Calculations on a neutral O monovacancy (site 8 of 8) in monoclinic ordered Zr0.25Ti0.75O2 (space group Pm) (24-atom supercell, referenced to the pure elements) with DFT-PBE (remark: doubtful: it includes the strain energy of another functional's geometry) yield a defect formation energy of 5.17 eV.
With DFT-PBE, we obtain for an Ag atom occupying an Au lattice site in hexagonal YAuZn4 (space group P6/mmm) (x_Ag = 25%) a lattice constant a of 4.409 Å, a lattice constant c of 6.375 Å, a mean distance from the doped site to its 14 nearest neighbours of 2.955 Å and a change in volume per atom of 0.446 %.